Calculated properties

We ran PBEsol on CaYAgTe3 in Cmcm and found that its cell volume per atom is 28.3 Å³ per atom.